Calculated properties

- BaSrBiCl in P4/mmm, No. 123, neutral bismuth vacancy (VBi), 32 atoms per supercell, pure elements as reference: r²SCAN defect formation energy 2.94 eV
- Pt2SSe3 in Cm, No. 8, sheet, 2-layer-thick film: rev-vdW-DF2 (remark: doubtful) ionization potential 5.54 eV
- Li9P2N in R-3m, No. 166: GGA-PBEsol energy of formation -0.49 eV per atom
- Mg4AlIn3 in R-3m: GGA-PBEsol volume 22.1 Å³ per atom
- Ru3Sb in Pm-3m, No. 221: GGA-PBE density of states within about 0.2 eV of the Fermi level 1.683 states/eV per atom
- MgCd4Se5 in I-4m2, No. 119: GGA-PBEsol elastic constant C13 45.50 GPa, elastic constant C33 61.45 GPa, elastic constant C44 22.23 GPa
- LaAg2 in Fd-3m, No. 227: GGA-PBEsol (remark: doubtful) density of states within about 0.4 eV of the Fermi level 1.000 states/eV per atom
- WMoTe4 in Pmma, No. 51, sheet, 3-layer-thick film: vdW-DF cleavage energy 0.28 J/m²
- K2MgH4 in I4/mmm, Ca substituting for K, under +3.6% of biaxial strain in the (001) plane, 1 in 18: r²SCAN calculated widest gap near the Fermi level 3.767 eV, calculated gap between filled and empty levels 0.000 eV
- La2Ni2Ga3Al in Cmmm, No. 65, (100) slab, 8.5 Å thick: r²SCAN density of states within about 0.2 eV of the Fermi level 0.944 states/eV per atom
- AlAs, (001) film, thickness ≈ 8 Å, In substituted for the outermost Al: PW91 density of states within about 0.2 eV of the Fermi level 0.408 states/eV per atom
- YNbO4 in P2/c, No. 13, (001) slab, 5.3 Å thick: HSE06@PBE calculated smallest direct gap 6.078 eV [experiment: bulk YNbO4 (C2/c): optical gap 4.4 eV (luminescence excitation spectrum)]